Calculated properties

## rock-salt tantalum carbide (Fm-3m, #225), (1 0 0) surface plane
DFT (r2SCAN) results
E_surf: 1.68 J/m2
observed: TaC (phase not stated): mean surface energy = 1.29 J/m² (1373 K)

## Cu2Al2Te3S (C2, #5), (1 1 0) surface plane
r2SCAN+rVV10 results
E_surf: 0.53 J/m2

## LiSrP (P63/mmc), (10-12) surface
DFT (r2SCAN) results
E_surf: 0.82 J/m2

## Li2CaI4 (Cmmm, #65), (0 1 0) surface plane
r2SCAN+rVV10 results
E_surf: 0.26 J/m2

## orthorhombic dicobalt silicide, (2 1 0) surface plane
DFT (r2SCAN) results
E_surf: 2.13 J/m2

## Mn6Co6Ga3Ge (R3m, #160), (11-20) surface plane
DFT (r2SCAN) results
E_surf: 1.92 J/m2

## CdInSbTe (Pmn21, #31), (0 1 0) surface plane
r2SCAN+rVV10 results
E_surf: 0.36 J/m2

## Ta6Cu8Be15 (Fm-3m, #225), (3 1 1) surface plane
DFT (r2SCAN) results
E_surf: 2.85 J/m2